According to ωB97M-V//ωB97X-D3(BJ), gaseous ZrF4(OH2) (name: aquatetrafluorozirconium) has a proportion of Zr 4d character in the extra electron's orbital at the fragmented anion geometry of 60 %, a proportion of Zr 5s character in the extra electron's orbital at the fragmented anion geometry of 31 %, a proportion of F 2p character in the extra electron's orbital at the fragmented anion geometry of 6 % and a spatial extent (rms radius) of the excess-electron orbital in the fragmented anion of 1.7 angstrom.